| crystal | case | functional | remark | shortest Ge–Bi separation, defect charge -2 [Å] | magnitude of the Ge displacement from its lattice site for defect charge -2 [Å] |
|---|---|---|---|---|---|
| rhombohedral bismuth selenide | Ge_Se center, substitutional on Wyckoff letter c (multiplicity 6), bismuth coordination number 3, mean neighbour distance 2.85 Å | DD-RSH-CAM | this charge state isn't settled | 2.85 | 0.46 |